Calculated properties

1. ordered W<sub>0.5</sub>Mo<sub>0.5</sub>Se<sub>2</sub> [P-3m1], neutral tungsten vacancy (V<sub>W</sub>), 36-atom host supercell, chemical potentials taken from the elemental phases: PBE+D3(BJ) formation energy 4.92 eV
2. calcium fluoride (CaF<sub>2</sub>) [Fm-3m], neutral fluorine interstitial (F<sub>i</sub>), F-rich case, periodic cell with 24 atoms: GGA-PBEsol formation energy 1.12 eV
3. Pb<sub>2</sub>Sn<sub>4</sub>S<sub>3</sub>Se<sub>3</sub> [Pm], neutral tin vacancy (V<sub>Sn</sub>) (site 4 of 4), 24-atom host supercell, chemical potentials taken from the elemental phases: MACE-MPA-0 (machine-learned potential) formation energy 0.65 eV
4. BaMg4Si3 [P4/mmm], neutral Mg interstitial, 32-atom cell, from the pure elements: MS2 (remark: doubtful: it includes the strain energy of another functional's geometry) formation energy 1.26 eV
5. C<sub>3</sub>Si<sub>3</sub>N<sub>8</sub> [Pm], neutral silicon-on-carbon antisite defect (Si<sub>C</sub>) (site 1 of 3), 42-atom host supercell, chemical potentials taken from the elemental phases: GGA-PBEsol (remark: doubtful) formation energy -4.15 eV
6. ordered Sc<sub>0.8</sub>Al<sub>0.2</sub>N [C2/m], neutral nitrogen vacancy (V<sub>N</sub>) (next to 2 Al and 4 Sc), 30-atom host supercell, chemical potentials taken from the elemental phases: GGA-PBE formation energy 3.01 eV
7. In<sub>5</sub>AlAs<sub>6</sub> [P1], neutral aluminum-on-arsenic antisite defect (Al<sub>As</sub>) (site 1 of 6), 36-atom host supercell, chemical potentials taken from the elemental phases: GGA-PBEsol formation energy 2.65 eV
8. BeZn<sub>2</sub>S<sub>2</sub>Te [Imm2], neutral tellurium-on-sulfur antisite defect (Te<sub>S</sub>) (next to 4 Zn), 30-atom host supercell, chemical potentials taken from the elemental phases: GGA-PBE formation energy 1.02 eV
9. GeBi<sub>3</sub>SbTe<sub>7</sub> [P3m1], neutral oxygen at an interstitial site (O<sub>i</sub>), 36-atom host supercell, chemical potentials taken from the elemental phases: DFT-LDA (remark: doubtful: it includes the strain energy of another functional's geometry) formation energy -1.11 eV
10. ordered Mg<sub>0.6</sub>Zn<sub>0.4</sub>O [C2/m], neutral zinc vacancy (V<sub>Zn</sub>), 30-atom host supercell, chemical potentials taken from the elemental phases: SevenNet-l3i5 (machine-learned potential) formation energy 4.10 eV
11. Mg2Zn2S3Se [P3m1], neutral Mg-on-Zn antisite (next to 1 S and 3 Se), 32-atom cell, from the pure elements: PET-OMAD-S (machine-learned potential) formation energy -0.98 eV
12. HfVO<sub>4</sub> [Cmmm], neutral nitrogen at an interstitial site (N<sub>i</sub>), 24-atom host supercell, chemical potentials taken from the elemental phases: GGA-PBEsol formation energy 2.76 eV
13. BiSb<sub>3</sub>Te<sub>6</sub> [Cm], neutral tellurium vacancy (V<sub>Te</sub>) (site 2 of 6), 30-atom host supercell, chemical potentials taken from the elemental phases: PBE+D3(BJ) formation energy 1.58 eV
14. LaPt<sub>4</sub>In [F-43m], neutral platinum vacancy (V<sub>Pt</sub>), 24-atom host supercell, chemical potentials taken from the elemental phases: GGA-PBEsol formation energy 1.94 eV
15. hafnium(IV) nitride (Hf<sub>3</sub>N<sub>4</sub>) [I-43d], neutral nitrogen vacancy (V<sub>N</sub>), N-rich case, periodic cell with 28 atoms: DFT-LDA (remark: doubtful: it includes the strain energy of another functional's geometry) formation energy 5.44 eV
16. In<sub>2</sub>Ga<sub>4</sub>P<sub>3</sub>Sb<sub>3</sub> [Pmm2], neutral antimony vacancy (V<sub>Sb</sub>) (site 2 of 2), 24-atom host supercell, chemical potentials taken from the elemental phases: SevenNet-l3i5 (machine-learned potential) formation energy 1.27 eV
17. LaCo<sub>2</sub>C<sub>2</sub> [I4/mmm], neutral lanthanum vacancy (V<sub>La</sub>), 25-atom host supercell, chemical potentials taken from the elemental phases: SevenNet-l3i5 (machine-learned potential) formation energy 1.23 eV
18. ordered Ge<sub>0.25</sub>Si<sub>0.75</sub> [P2/m], neutral silicon vacancy (V<sub>Si</sub>) (next to 2 Ge and 2 Si), Si-rich case, periodic cell with 32 atoms: PET-OMat-S (machine-learned potential) formation energy 2.89 eV
19. lead metastannate (PbSnO<sub>3</sub>) [Cmcm], neutral lead-on-tin antisite defect (Pb<sub>Sn</sub>), 30-atom host supercell, chemical potentials taken from the elemental phases: optB88-vdW (remark: doubtful: it includes the strain energy of another functional's geometry) formation energy 2.48 eV
20. InAl<sub>2</sub>As<sub>3</sub> [P3m1], neutral lithium at an interstitial site (Li<sub>i</sub>), 24-atom host supercell, chemical potentials taken from the elemental phases: DFT-LDA (remark: doubtful) formation energy -0.01 eV
21. ordered Sn<sub>0.5</sub>Ge<sub>0.5</sub>Se<sub>2</sub>, neutral germanium vacancy (V<sub>Ge</sub>) in a sheet, 36-atom host supercell, chemical potentials taken from the elemental phases: RPBE (remark: doubtful: it includes the strain energy of another functional's geometry) formation energy 1.50 eV
22. β-Si3N4 [P63/m], neutral N vacancy (site 2 of 2), 28-atom cell, Si-rich: MACE-MPA-0 (machine-learned potential) formation energy 2.53 eV
23. ordered Mg<sub>0.4</sub>Cd<sub>0.6</sub>O [C2/m], neutral oxygen vacancy (V<sub>O</sub>) (next to 2 Cd and 4 Mg), 30-atom host supercell, chemical potentials taken from the elemental phases: MACE-MPA-0 (machine-learned potential) formation energy 4.59 eV
24. ordered AlSb<sub>0.75</sub>P<sub>0.25</sub> [P-42m], neutral antimony interstitial (Sb<sub>i</sub>), biaxially strained by -1% in the (001) plane, supercell of 32 atoms, pure-element chemical potentials: GGA-PBEsol formation energy 2.91 eV
25. CsCl-type cesium iodide [Pm-3m], neutral iodine vacancy (V<sub>I</sub>), Cs-rich case, periodic cell with 32 atoms: GGA-PBE formation energy 0.35 eV
26. TiIrO4 [I-4m2], neutral Ti vacancy, 30-atom cell, from the pure elements: GGA-PBE formation energy 8.34 eV
27. TiSnSe4 [P-3m1], neutral Ti vacancy, 24-atom cell, from the pure elements: rSCAN (remark: doubtful: it includes the strain energy of another functional's geometry) formation energy 5.57 eV
28. ordered WS<sub>0.5</sub>Se<sub>1.5</sub> [P3m1], neutral selenium vacancy (V<sub>Se</sub>) (site 3 of 3), 24-atom host supercell, chemical potentials taken from the elemental phases: GGA-PBE (remark: doubtful: it includes the strain energy of another functional's geometry) formation energy 2.48 eV
29. TiReGe [P31m], neutral germanium vacancy (V<sub>Ge</sub>) (6-fold site), 27-atom host supercell, chemical potentials taken from the elemental phases: rSCAN (remark: doubtful: it includes the strain energy of another functional's geometry) formation energy 3.45 eV
30. PtPd2NiSi4 [Pm], neutral Pd vacancy (next to 2 Pd, 2 Pt and 6 Si), 32-atom cell, from the pure elements: PET-MAD-S 1.6 (machine-learned potential) formation energy 2.12 eV
31. InAlAsSb [P3m1], neutral indium vacancy (V<sub>In</sub>), 36-atom host supercell, chemical potentials taken from the elemental phases: GGA-PBEsol formation energy 3.06 eV
32. ordered W<sub>0.75</sub>Mo<sub>0.25</sub>S<sub>2</sub> [P-6m2], neutral molybdenum-on-tungsten antisite defect (Mo<sub>W</sub>) (site 2 of 2), 48-atom host supercell, chemical potentials taken from the elemental phases: r2SCAN+D3(BJ) formation energy -0.22 eV